compound; symmetry; case; functional; remark; result
freestanding HfO₂ membrane with (111) faces and 6 cation layers, derived from the polar oIII polymorph (Pca2_1); -; polar axis c, with 1 × (OH⁻ added on the positive face and H⁺ added on the negative face), doped with 1 La for Hf and 1 interstitial H per 45 Å² cell, dopants in the middle layers; LDA on r2SCAN+rVV10 geometries; "not checked against measurements; sensitive to the arrangement of H; its sign can depend on which middle layer the dopants took"; doping-induced shift of the vacuum level at the positive polar face relative to that at the negative polar face -0.16 eV
O vacancy with added H near the amorphous HfO₂/amorphous SiO₂ interface; -; d_int = 2.0 Å (in a-HfO₂, from interface #1); TASK; "one site in one model; a metastable level in HSE06; includes a wider rearrangement of the stack; the same calculation in HSE06 missed its lab check"; trap energy E_T − E_V for the 0/-1 transition, with respect to the a-HfO₂ valence band 4.04 eV
HfSi2; Cmcm; free-standing 0.58 nm diameter [100] nanowire, 6 atoms per repeat, as Hf2Si4; DFT (r2SCAN); -; "fractional coordination loss 1 − ⟨Z⟩/Z_bulk of the ideal cut (neighbors within 3.23 Å) 46 %; fraction of undercoordinated atoms in the ideal bulk-cut structure 100 %"
amorphous 2:1:3 indium-gallium-zinc oxide; -; O atom (neighbours Ga at 1.89 Å (which has 4 O), Zn at 2.07 Å (5 O), Zn at 2.09 Å (4 O), In at 2.20 Å (6 O)), pristine structure from quench run 5, 1 eV line broadening, absolute energy scale set by the measured peak of ZnO; r2SCAN with a full core hole; "such values missed their lab check; a learned potential made the glass"; "O K-edge absorption onset at a cross section of 0.25 Mb 532.41 eV; O K-edge XAS centroid (528–548 eV) 538.63 eV; position of the 1st of 2 absorption peaks at the O K edge 534.2 eV; O K-edge XAS peak position (peak 2 of 2) 537.6 eV"
α-quartz SiO2(10-10) with 7.6 vicinal silanols per nm²; -; reaction O-H* + WF6 → O-WF5* + HF (first ligand exchange), 1.31 nm² cell; r2SCAN+rVV10; -; d_W-O (new bond, final state) 1.84 angstrom
Mo((CH3)3CN)2Cl2 adsorbed on Mo(110) precovered with 9.1 NH per nm²; -; periodic surface cell of 1.75 square nanometres; rev-vdW-DF2; "the layer rearranges into a higher form than its reference, and a lower one may exist; the layer has a lower arrangement that the search missed"; "minimum Mo-Mo bond length between adsorbate and surface 2.55 angstrom; minimum adsorbate–surface N–Mo distance 2.04 angstrom; minimum adsorbate–surface Cl–Mo distance 2.52 angstrom; longest C–C bond in the adsorbed species 1.54 angstrom; d_Mo–N of the adsorbed species 1.94 angstrom; d_C–N of the adsorbed species 1.49 angstrom"
cubic InP; F-43m; defect pair of C replacing P and C replacing P, charge +1, spin 1/2, about Cs symmetry, nucleus: In with 1 C at 2.35 Å, 2 P at 2.61 Å and 1 In at 3.08 Å, 3.75 Å from the atom with the most spin; r2SCAN on HSE06 geometries; "this charge is never the stable one; the isotropic part lacks core polarization; in a test radical the isotropic part was over 25% off the all-electron value"; "A_iso(¹¹⁵In) 919 MHz; axial hyperfine parameter b for indium-115 (with A∥ = a + 2b) 31.2 MHz"
(111) face of bare platinum; -; ordered monolayer of the phosphonic acid C12H27O3P (R-PO(OH)2 → RPO3H* + ½ H2, R = dodecyl); BEEF-vdW on rev-vdW-DF2 geometries; "this kind of calculation missed its lab check; at one density or more, includes a rearrangement of the surface"; packing density with the lowest energy per molecule among 3.75, 4.28 and 5 3.75 molecules/nm²
wurtzite GaN; -; defect pair of P replacing N and Ca replacing Ga, overall spin moment 0 μB when the defect charge is +3, 1 μB when it is +2, metastable arrangement when it is +3; DFT (r2SCAN); "it has rearranged away from the named sites; one charge is never the lowest (negative U); the same atoms are lower as another defect; one charge would lose its carrier to a band; such barriers missed their lab check, and real ones can be far lower"; "classical hole-capture energy barrier from the crossing of the configuration-coordinate curves, initial charge +2 0.30 eV; Marcus barrier for hole capture in charge state +2 0.29 eV"
reaction NiCp2* → Ni(Cp)* + (Cp)* on Ni/Si-terminated NiSi(111) precovered with 2.6 H per nm²; -; periodic surface cell of 1.54 square nanometres; r2SCAN+rVV10//rev-vdW-DF2; "the same calculation in rev-vdW-DF2 missed its lab check on clean surfaces' barriers; any barrier to entering the layer is left out; DFT didn't follow the whole path"; transition-state energy relative to the gas-phase reactant 0.09 eV
diamond cubic Si; Fd-3m; Se-vacancy complex, most stable configuration of each charge state; hybrid DFT (HSE06); a charge isn't stable at this strain; strain-induced change in formation energy of the defect in charge state -1 with the Fermi level at the valence band maximum, most favourable orientation, (001) biaxial strain of +2% -91 meV
Br-substituted rutile GeO₂(110) (initially bare, 3.7 O/nm² replaced, 2 Br per O); -; reaction O(surface) + Br2(g) → 2 Br(surface) + 1/2 O2(g), in-plane supercell area: 1.07 nm2; HSE06//r2SCAN+rVV10; "not checked against measurements; a rebuilt layer, which a real surface needn't reach; sensitive to the slab's thickness; this coverage is unstable against its neighbours, or a lower structure was missed"; mean energy of reaction for building up this coverage from zero 1.13 eV
c-BN; -; Ni replacing B, net spin moment: 2 μB for charge +1, 3 μB for charge 0; hybrid DFT (HSE06); such values missed their lab check; "Franck–Condon energy E_FC in final charge state +1, from the ground-state geometry of initial charge state 0 0.32 eV; mean number of phonons emitted (Huang–Rhys factor) on relaxing in charge state +1 from the charge 0 geometry 3.1; ħΩ (charge +1, +1/0 configuration coordinate) 77 meV; Franck–Condon energy E_FC in final charge state 0, from the ground-state geometry of initial charge state +1 0.37 eV; mean number of phonons emitted (Huang–Rhys factor) on relaxing in charge state 0 from the charge +1 geometry 3.5; ħΩ (charge 0, +1/0 configuration coordinate) 85 meV"
reaction MoCl₅ (gas) + 9/2 SiH₃N(CH₃)₂ (gas) → MoSi₂ (solid) + 9/2 CH₃NCH₂ (gas) + 5/2 SiCl₂ (gas) + 9 H₂ (gas); -; -; ωB97M(2) with measured sublimation enthalpies and rev-vdW-DF2's formation energy of the solid; the same calculation in ωB97M-V missed its lab check; reaction enthalpy at 298 K 3.84 eV
monoclinic HfO2; P21/c; C on O's site next to Zr on Hf's site, charge -1, spin 1/2, on the O site with 4 Hf at a mean 2.20 Å, about C1 symmetry; DD-PBE0 on HSE06 geometries; this charge is never the stable one; "total spin population on the C atoms 0.69 electrons; total spin population on the Hf atoms 0.09 electrons; total spin population on the O atoms 0.18 electrons; total spin population on the Zr atoms 0.03 electrons"
the second transition state in the aqueous cleavage of the Ge-Ge bond of Ge(GeH3)(OH)2-GeH3 (a cluster model of germanium) by F⁻; -; "4 further explicit waters, etchant at 1 mol/L, associative path; at this point: Ge-Ge breaks"; ωB97M-V/SMD//B3LYP-D4; -; "Wiberg index of the scissile Ge–Ge bond to the leaving group 0.11; intrinsic atomic orbital (IAO) charge on the Ge center 1.35 e; IAO-derived partial atomic charge on the Ge being displaced -0.38 e"
P_Si near the Al₂O₃/Si(001) interface; -; distance from interface 1 3.2 Å, within Si, upper (001) face adjoining Al₂O₃; HISS; "one site in one model; shallow levels aren't counted; includes a wider rearrangement of the stack"; thermodynamically stable charge state across the entire band gap of Si 1 e
amorphous In-Ga-Zn oxide (In:Ga:Zn = 1:4:1); -; "In atom (bonded to 5 O and 1 H; to 5 O without the defect; 1.90 Å from the defect) at an O vacancy holding one H (charge -1; as H on metal; the missing O was bonded to 1 In, 1 Ga and 1 Zn; nearest metals Ga at 1.5 Å, In at 1.8 Å, Zn at 2.3 Å, In at 3.4 Å and Ga at 3.6 Å)"; DFT (r2SCAN); "such values missed their lab check, which had only other elements; a learned potential made the glass; metals trap two of the electrons, and in HSE06 such forms are almost never as stable as charge +1"; "QCC C_Q for In-115 -115 MHz; EFG asymmetry parameter η 0.83"
alpha-Al2O3; R-3c; Ge on Al's site, net spin 0 μB at charge -1 and 1 μB at charge -2; DD-r2SCAN + one-dimensional multiphonon theory with HSE06 coupling; "one charge is never the lowest (negative U); other routes probably dominate; such values missed their lab check badly, and real capture can be far faster"; σ_n (direct multiphonon, 300 K, q = -1) 2.4e-20 cm²
inward H transport at the C54-TiSi₂(131) surface terminated by both Si and Ti; -; axes a < b < c, the most weakly bound atom of an adsorbed layer of 9.5 H atoms/nm² (7 per cell), with the others left on the surface, from its most stable site up to 2.15 Å deep to that 2.15 to 4.3 Å deep; r2SCAN+rVV10 on rescaled rev-vdW-DF2 geometries; not checked against measurements; effective barrier for the overall process, ZPE not included 0.53 eV
4H-SiC; P6₃mc; defect pair of C on the Si site and C on the Si site, 4H polytype, charge +1, spin 1/2, on the quasi-cubic site of Si and the quasi-cubic site of Si, about C1 symmetry, nucleus: C with 1 C at 1.66 Å and 3 Si at 1.92 to 1.94 Å, 2.51 Å from the atom with the most spin; PBEsol on HSE06 geometries; -; "¹³C Fermi contact term a 45.6 MHz; anisotropic ¹³C HFC A_aniso (A∥ = A_iso + 2A_aniso) 6.10 MHz; spin-up minus spin-down electron count in the atom's Voronoi cell 0.059 electrons"
orthorhombic Sb₂Se₃; Pnma; Rh replacing Sb, Wyckoff 4c, CN = 5 (Se), d_avg = 2.84 Å; DD-RSH-CAM; "less sure for a partly filled d or f shell; a charge may not be stable"; "(−/4−) transition level above the valence band 1.28 eV; (−/4−) transition level below the conduction band 0.09 eV"
Si vacancy decorated with 3 H near the a-SiO₂/a-InGaZnO₄ heterointerface; -; d_int = 1.8 Å (in a-SiO₂, from interface #1); hybrid DFT (HSE06); one site in one model; "net spin magnetic moment in charge state +3 2 μB; maximum Hirshfeld spin moment on a single atom (O), charge state +3 0.99 μB"
pre-reactive complex in the gas-phase oxidative addition of HF to Rh(Me-amd)(CO) giving RhH(Me-amd)F(CO); -; "singlet; Me-amd: N,N'-dimethylacetamidinate"; PW6B95-D3(BJ)//ωB97X-D3(BJ); not checked against measurements; 298 K enthalpy referenced to the isolated reactants -36.7 kJ mol⁻¹